DFT results

* ordered In₀.₅Ga₀.₅Te in No. 186, free-standing 2D crystal, 3 layers: PBE+D3(BJ) (remark: doubtful) valence band maximum below the vacuum level 4.66 eV
* W3MoSi8 in Immm, (010) surface, 11.8 Å film: DFT-PBE mean NN distance 2.567 Å, vertical distance between the film's topmost and bottommost nuclei 10.31 Å, shortest interatomic distance d_min 2.520 Å
* NbScH₂ in No. 47, neutral H self-interstitial, 32-atom cell: DFT-PBE largest displacement of a host atom 0.078 Å
* (112̄0) tantalum nitride surface in No. 187, 7.3 Å film: DFT (r2SCAN) density of electronic states g(E) within roughly 0.2 eV on either side of the Fermi level 0.486 states/eV per atom
* Ta2WMoP4 in Amm2, neutral C interstitial, 24-atom cell: r2SCAN+D3(BJ)-ATM density of electronic states g(E) within roughly 0.4 eV on either side of the Fermi level 0.303 states/eV per atom
* γ-CuBr in F-43m, (110) surface, 3.9 Å film: PET-MAD-S 1.6 (machine-learned potential) specific surface energy 0.14 J m-2
* Sn₃Se₂S₂O₂, free-standing 2D crystal: PET-OMat-S (machine-learned potential) mixing energy relative to isostructural Sn₃Se₄S₂ and Sn₃S₂O₄ sheets 16.75 meV atom⁻¹
* ordered Nb₀.₅Ta₀.₅C in No. 123, Pb on the Ta site, 1 in 8: DFT-PBE substitution energy E_sub 7.87 eV
* (112̄0) WC-type niobium nitride surface, 8.9 Å film: DFT-PBEsol WF 4.14 eV [observed: NbN (phase not stated): work function = 3.92 eV]
* Zn2NCl in R3m: PET-OMat-S+D3(BJ) (machine-learned potential) C44 1.66 GPa
* spinel cadmium thioaluminate in No. 227, As on the S site, 12.5% As: DFT-PBEsol cell parameter a 10.34 Å, average nearest-neighbor distance at the 4-coordinate dopant site 2.511 Å, volume change per atom 2.438 %
* ordered Al₀.₂₅In₀.₇₅N in No. 215: DFT-PBEsol transverse acoustic velocity vT in polycrystalline form 3.198 km s⁻¹, Debye characteristic temperature from elastic data 441.4 K
* Sc2ZnO4 in Fd-3m: rigid-ion Morse (force field) G_VRH 75.79 GPa, modulus of elasticity (Hill average) 197.6 GPa, C11 251.8 GPa, C12 125.4 GPa, C44 85.57 GPa, Poisson's ratio (Voigt–Reuss–Hill average) 0.303
* Sn₃SrBa₂O₉ in No. 164: AM05 effective mass of electrons 0.15 mₑ
* (112̄0) ordered Cd₀.₅Zn₀.₅Se surface in No. 160, 8.4 Å film: PET-OMat-S+D3(BJ) (machine-learned potential) specific surface energy 0.44 J m-2
* NbZrBa₂O₆ in No. 225, neutral Zr on the Ba site, 30-atom cell: DFT-PBE average outward displacement of the defect's nearest neighbors -0.035 Å, largest displacement of a host atom 0.547 Å